First-principles data

An As substitutional on Al (next to 9 Al and 3 Mo) in MoAl5 (R-3c, #167) (1 out of 40) was studied in HSE06, where its substitutional energy equals 1.2 eV.
Sn3Sb2Se6 (P-31m) was studied in PET-MAD-S 1.6 (machine-learned potential), where its polycrystalline shear modulus in the Voigt-Reuss-Hill approximation equals 20.16 GPa, its polycrystalline Young's modulus (Hill) equals 51.90 GPa, its elastic constant C11 equals 60.03 GPa, its elastic constant C12 equals 29.88 GPa, its elastic constant C13 equals 26.85 GPa and its elastic constant C33 equals 81.24 GPa.